DFT-r2SCAN predicts that a neutral Ir monovacancy in BiIrO4 (P-1) (36-atom supercell) has an average outward breathing displacement of the defect's nearest neighbours of 0.144 Å and a maximum change in position of a host atom of 0.327 Å. DFT-r2SCAN predicts that a neutral Al vacancy (4-fold site) in Sr2AuZn4Al3 (P-4m2) (40-atom cell) has an average outward breathing displacement of the defect's nearest neighbours of -0.047 Å and a maximum change in position of a host atom of 0.114 Å. DFT-r2SCAN gives a neutral P monovacancy in InRbP (C2/m) (36-atom supercell) an average outward breathing displacement of the defect's nearest neighbours of -0.175 Å and a maximum change in position of a host atom of 0.256 Å. DFT-PBEsol predicts that a neutral W monovacancy (site 1 of 2) in Co3Ir3W2 (P-6m2) (24-atom supercell) has an average outward breathing displacement of the defect's nearest neighbours of -0.002 Å and a maximum change in position of a host atom of 0.050 Å. DFT-r2SCAN predicts that a neutral Na antisite on the K site in Ta2NaKO6 (Amm2) (40-atom supercell) has an average outward breathing displacement of the defect's nearest neighbours of -0.019 Å and a maximum change in position of a host atom of 0.121 Å. r2SCAN+rVV10 predicts that a neutral Pt-on-Se antisite (next to 1 Pt and 2 Ti) in TiPtS2Se2 (Pm) (24-atom cell) has an average outward breathing displacement of the defect's nearest neighbours of -0.028 Å and a maximum change in position of a host atom of 0.070 Å. DFT-r2SCAN predicts that a neutral Nb antisite on the Ta site in SnNbTa (I4mm) (27-atom supercell) has an average outward breathing displacement of the defect's nearest neighbours of 0.002 Å and a maximum change in position of a host atom of 0.009 Å. DFT-r2SCAN gives a neutral As monovacancy (site 3 of 5) in AlGa5PAs5 (Cm) (36-atom supercell) an average outward breathing displacement of the defect's nearest neighbours of -0.229 Å and a maximum change in position of a host atom of 0.749 Å. DFT-r2SCAN gives a neutral Sb monovacancy in Sn2InAu2Sb (R3m) (24-atom supercell) an average outward breathing displacement of the defect's nearest neighbours of -0.095 Å and a maximum change in position of a host atom of 0.213 Å. DFT-r2SCAN gives a neutral Au monovacancy in AgAu (P-3m1) (36-atom supercell) an average outward breathing displacement of the defect's nearest neighbours of -0.054 Å and a maximum change in position of a host atom of 0.063 Å. DFT-r2SCAN gives a neutral Ge antisite on the Si site (site 3 of 6) in Si8CGe7 (Cm) (32-atom supercell) an average outward breathing displacement of the defect's nearest neighbours of 0.034 Å and a maximum change in position of a host atom of 0.046 Å. DFT-r2SCAN predicts that a neutral Ni antisite on the Y site in Al4NiIr3Y2 (P-4m2) (30-atom supercell) has an average outward breathing displacement of the defect's nearest neighbours of -0.029 Å and a maximum change in position of a host atom of 0.143 Å. DFT-r2SCAN predicts that a neutral La antisite on the Fe site (7-fold site) in Fe3LaGe2 (P63/mmc) (36-atom supercell) has an average outward breathing displacement of the defect's nearest neighbours of 0.266 Å and a maximum change in position of a host atom of 0.481 Å. DFT-PBEsol predicts that a neutral Sc monovacancy (18-fold site) in Co12Sc2P7 (P-6) (42-atom supercell) has an average outward breathing displacement of the defect's nearest neighbours of -0.008 Å and a maximum change in position of a host atom of 0.048 Å. DFT-r2SCAN predicts that a neutral Sb monovacancy (site 1 of 6) in ordered In0.375Ga0.625Sb (Pmm2) (32-atom supercell) has an average outward breathing displacement of the defect's nearest neighbours of -0.154 Å and a maximum change in position of a host atom of 0.718 Å. DFT-r2SCAN predicts that a neutral Pd antisite on the Pt site in PdPtRhCr (Pm) (32-atom supercell) has an average outward breathing displacement of the defect's nearest neighbours of 0.001 Å and a maximum change in position of a host atom of 0.016 Å. DFT-r2SCAN gives a neutral Ag monovacancy (9-fold site) in Al7Ag4Ca3 (P-1) (28-atom supercell) an average outward breathing displacement of the defect's nearest neighbours of 0.009 Å and a maximum change in position of a host atom of 0.239 Å. DFT-r2SCAN predicts that a neutral Fe vacancy in ZrFe4P2 (P42/mnm) (28-atom cell) has an average outward breathing displacement of the defect's nearest neighbours of -0.065 Å and a maximum change in position of a host atom of 0.132 Å. DFT-r2SCAN predicts that a neutral W monovacancy (site 2 of 3) in W5Nb11 (Pm-3m) (32-atom supercell) has an average outward breathing displacement of the defect's nearest neighbours of -0.038 Å and a maximum change in position of a host atom of 0.041 Å. DFT-r2SCAN predicts that a neutral Te-on-In antisite (6-fold site) in In2Ga2S3Te (Pm) (32-atom cell) has an average outward breathing displacement of the defect's nearest neighbours of 0.074 Å and a maximum change in position of a host atom of 0.363 Å. DFT-r2SCAN predicts that a neutral Sb vacancy in Ga3PAsSb (Pmn21) (24-atom cell) has an average outward breathing displacement of the defect's nearest neighbours of -0.175 Å and a maximum change in position of a host atom of 0.609 Å. DFT-r2SCAN gives a neutral Ga monovacancy in GaCoFeV (F-43m) (32-atom supercell) (remark: doubtful) an average outward breathing displacement of the defect's nearest neighbours of -0.145 Å and a maximum change in position of a host atom of 0.304 Å. DFT-r2SCAN gives a neutral Zr vacancy (next to 12 Cr and 4 Zr) in Zr3Cr8Al (P3m1) (36-atom cell) an average outward breathing displacement of the defect's nearest neighbours of -0.001 Å and a maximum change in position of a host atom of 0.284 Å. DFT-r2SCAN gives a neutral In monovacancy in InN (indium mononitride) (36-atom supercell) an average outward breathing displacement of the defect's nearest neighbours of 0.227 Å and a maximum change in position of a host atom of 0.266 Å.